Cl in the fcc-Cu Σ9(111)/(-1-15)[1-10] asymmetric tilt GB, 1 solute atom per 1.00 nm² / r2SCAN (remark: not checked against measurements) / solute energy at the most stable free-surface site on either side of the fracture, relative to substitutional solution in bulk Cu (negative = segregates): -4.10 eV